Simulation summary

With r2SCAN, we obtain for nickel-site copper (site 3 of 4) in Ni₄PdPtFe₆ [P4mm, tetragonal] (doped with 25% copper) a density of states within about 0.4 eV of the Fermi level of 0.633 states/eV per atom, a spin polarisation near the Fermi level of -55.29 %, a net spin moment of the cell of 20.08 μB and a largest spin moment on one atom of 3.006 μB.
With HSE06, we obtain for a neutral nitrogen vacancy in Sc₆Mg₂N [Fm3̄m, cubic] (periodic cell with 36 atoms) a density of states within about 0.4 eV of the Fermi level of 0.770 states/eV per atom.
Calculations on Ta2NbWS8 [Pmm2] with HSE06+D3(BJ) yield a density of states within about 0.4 eV of the Fermi level of 0.389 states/eV per atom.
With r2SCAN+rVV10, we obtain for SnInAg₁₄ [P4/mmm, tetragonal] a density of states within about 0.4 eV of the Fermi level of 0.273 states/eV per atom.